DFT results

When a neutral Al vacancy (V_Al) (next to 8 Al and 5 Ni) in Ni₂Al₅ (C2/m, No. 12) (28-atom cell) is calculated with optB88-vdW, the density of states within about 0.4 eV of the Fermi level is 0.360 states/eV per atom.

When ZrTa₂C₃ (Immm, No. 71) is calculated with PBE, the volume is 11.7 Å³/atom.

We ran PW91 on copper (Cu) and found that its density of states within about 0.2 eV of the Fermi level is 0.296 states/eV per atom and its mean Fermi velocity is 11.00 10⁵ m/s.

We ran HSE06 on a sheet of BiSbSeTe2 and found that its electron affinity is 4.42 eV.

When Ta₃Si₃C₅ (Cm, No. 8) is calculated with RPBE, the energy of formation is 0.11 eV/atom.

When the TiVSi₄ (110) surface (F222, No. 22) (4.1 Å film) is calculated with LDA (remark: doubtful: it includes the strain energy of another functional's geometry), the surface energy is 2.47 J/m2.

When the Sr₂InPO₆ (110) surface (Fm-3m, No. 225) (10.9 Å film) is calculated with PBEsol, the ionization energy is 5.26 eV.

We ran PBE+D3(BJ) on a sheet of LuLaTe₆ (Amm2, No. 38) (1 layer) and found that its density of states within about 0.2 eV of the Fermi level is 0.233 states/eV per atom.

We ran PBEsol on the TiPdSi₂ (010) surface (Pmc2₁, No. 26) (4.8 Å film) and found that its mean distance to the nearest neighbour is 2.411 Å, its distance between the film's outermost nuclei is 3.965 Å and its shortest distance between two atoms is 2.350 Å.

We ran PBE on the VCrPt₄ (100) surface (C2/m, No. 12) (8.4 Å film) (remark: not the ground state) and found that its density of states within about 0.2 eV of the Fermi level is 0.926 states/eV per atom, its spin polarisation near the Fermi level is 25.67 % and its largest spin moment on one atom is 3.062 μB.

We ran PET-MAD-S 1.6+D3(BJ) (machine-learned potential) on ordered In₀.₅Ga₀.₅Se (R3m, No. 160) and found that its energy of formation is -0.65 eV/atom.

We ran AM05 on the baddeleyite-type TaNO (001) surface (7.7 Å film) (remark: doubtful: it includes the strain energy of another functional's geometry) and found that its surface energy is 1.83 J/m2.

When a Nb-for-W substitution (Nb_W) in ordered W₀.₅Mo₀.₅O₂ (P-6m2, No. 187) (1 in 4) is calculated with PBE+D3(BJ), the lattice constant a is 2.843 Å, the lattice constant c is 9.920 Å, the mean distance from the doped site to its 6 nearest neighbours is 2.073 Å and the change in volume per atom is 0.629 %.

We ran PBE on a Cu-for-Pd substitution (Cu_Pd) in PtPdSi (I-4m2, No. 119) (1 in 8) and found that its lattice constant a is 4.049 Å, its lattice constant c is 5.718 Å, its mean distance from the doped site to its 4 nearest neighbours is 2.469 Å and its change in volume per atom is -0.459 %.

When In4GaPAs4 (Imm2) is calculated with PBEsol (remark: doubtful), the shear modulus (Hill average) is 29.26 GPa, the Young's modulus (Hill average) is 75.48 GPa, the Poisson's ratio (Hill average) is 0.290, the Vickers hardness (empirical estimate) is 4.419 GPa, the longitudinal speed of sound in a polycrystal is 4.283 km/s and the transverse speed of sound in a polycrystal is 2.330 km/s.

When a F-for-O substitution (F_O) (1-fold site) in Pb₂CuTeO₆ (I4/m, No. 87) (1 in 30) is calculated with r²SCAN+rVV10 (remark: doubtful: it includes the strain energy of another functional's geometry), the substitution energy is -1.47 eV.

When the Ga₂Cu (110) surface (Fm-3m, No. 225) (10.2 Å film) is calculated with PBEsol, the surface energy is 1.07 J/m2.

When a sheet of InTe (P63/mmc) (1 layer) is calculated with HSE06@PBE, the ionization energy is 5.80 eV.

When Zr₂FeB₂ (P4/mbm, No. 127) is calculated with PBE+D2, the density of states within about 0.4 eV of the Fermi level is 0.422 states/eV per atom, the spin polarisation near the Fermi level is 5.42 % and the largest spin moment on one atom is 0.500 μB.

When a Ge-for-N substitution (Ge_N) (site 2 of 2) in β-silicon nitride (1 in 16) is calculated with PBE+D3(BJ) (remark: doubtful: it includes the strain energy of another functional's geometry), the substitution energy is 7.57 eV.

When the Heusler VCo₂Si (110) surface (8.0 Å film) is calculated with PBE, the mean distance to the nearest neighbour is 2.382 Å, the distance between the film's outermost nuclei is 6.091 Å and the shortest distance between two atoms is 2.301 Å.

When a neutral Al vacancy (site 6 of 6) in Al6P2AsSb3 (Pmm2) (48-atom cell, from the pure elements) is calculated with r²SCAN (remark: doubtful: it includes the strain energy of another functional's geometry), the defect formation energy is 3.60 eV.

We ran HSE06 on a sheet of antimony(III) telluride (Sb₂Te₃) (R-3m, No. 166) (3 layers) and found that its ionization energy is 4.73 eV.

When the Ti₂V₂CN (100) surface (C2/m, No. 12) (6.8 Å film) is calculated with PBEsol, the surface energy is 2.71 J/m2.

As measured, AlP (F-43m) has a formation enthalpy of -166.5 kJ/mol (single crystal, 298 K). We ran r²SCAN+D3(BJ) on cubic aluminium phosphide (remark: doubtful: it includes the strain energy of another functional's geometry) and found that its energy of formation is -0.73 eV/atom.

We ran r²SCAN on CoAg₃ (Pm-3m, No. 221) (remark: not the ground state) and found that its net moment is 0.45 μB/atom.

When a (110) slab of vacancy-ordered double perovskite cesium hexachlorotungstate(IV) (14.3 Å film) is calculated with r²SCAN, the surface energy is 0.13 J/m2.

We ran PBEsol on the PtCuAl₂ (001) surface (P2₁, No. 4) (4.8 Å film) and found that its density of states within about 0.2 eV of the Fermi level is 0.365 states/eV per atom.

We ran HSE06 on a sheet of ordered GeSe₀.₇₅Te₀.₂₅ (remark: doubtful: the k-mesh, or the interpolation on it, may be too coarse) and found that its theoretical widest gap near the Fermi level is 1.270 eV and its theoretical gap between filled and empty levels is 1.270 eV.

When the rock-salt scandium antimonide (001) surface (5.9 Å film) is calculated with PBEsol, the work function is 4.28 eV.

We ran PET-MAD-S 1.6 (machine-learned potential) on Mg3Sn (P63/mmc) and found that its energy of formation is -0.12 eV/atom.

When the ordered SnS₀.₅Te₀.₅ (11-20) surface (R-3m, No. 166) (4.3 Å film) is calculated with PBEsol, the surface energy is 0.22 J/m2.